Compound & Space group & Case & experiment & Method & Result \\
\hline
Zn$_{2}$BiSb$_{3}$ & P2$_{1}$2$_{1}$2$_{1}$, No. 19 & - & - & r2SCAN+rVV10 & ΔH$_{f}$ 0.00 eV per atom \\
CaMg3O4 & Pm-3m & temperature: 300 & - & Boltzmann equation in r2SCAN & isotropic average of the lattice thermal conductivity at 300 K at the r2SCAN level 13.1 W/m-K; worst-direction phonon thermal conductivity k$_{ph}$ at 300 K (Boltzmann transport, r2SCAN) 13.06 W/m-K; r2SCAN Boltzmann-transport lattice thermal conductivity anisotropy (highest/lowest direction) at 300 K 1.00; ⟨Γ/ω⟩ (phonon BTE, r2SCAN, 300 K) 3.80 %; coherence fraction κ$_{C}$/(κ$_{P}$ + κ$_{C}$) at 300 K from r2SCAN BTE calculations 5.00 % \\
Zn3AsP & I41/acd & - & - & r2SCAN+rVV10 & bulk modulus B 70 GPa \\
NbC & P6$_{3}$/mmc, No. 194 & (10$\bar{1}$2)-oriented surface & NbC (Fm-3m): mean surface energy = 2.35 J/m² & DFT-r2SCAN & E$_{surf}$ 2.47 J/m² \\
Ca$_{2}$BeH$_{2}$F$_{4}$ & I$\bar{4}$2m, No. 121 & - & - & r2SCAN+rVV10 & ΔH$_{f}$ -2.74 eV per atom \\
BaNi4F12 & Im-3 & - & - & DFT-r2SCAN & magnetic moment 0.35 μB/atom \\
SrNbO$_{3}$ & Imma, No. 74 & - & - & DFT-r2SCAN & ΔH$_{f}$ -3.09 eV per atom \\
Nb$_{3}$N$_{4}$ & I$\bar{4}$3m, No. 217 & - & - & DFT-r2SCAN & magnetic moment 0.00 μB/atom \\
Cu8ZnCoTa6O24 & R3 & temperature: 300 & - & Boltzmann equation in r2SCAN+U & mean fractional phonon linewidth ⟨Γ/ω⟩ at T = 300 K from r²SCAN+U 2.8 %; relative contribution of phonon coherences to the lattice thermal conductivity at 300 K (BTE, r2SCAN+U) 27.11 % \\
Cs2HgGe4Te8 & I-42m & - & - & r2SCAN+rVV10 & ΔH$_{f}$ -0.31 eV per atom \\
Mg7Ge2Bi2 & R-3m & - & - & DFT-r2SCAN & phonon thermal conductivity κ$_{ph}$ in the direction where it is highest, from the Boltzmann equation with r2SCAN at 300 K 2.13 W/m-K \\
HgTi2O5 & P-1 & - & - & HSE06, on the structure from r2SCANh & HSE06 electronic dielectric constant 4.83 \\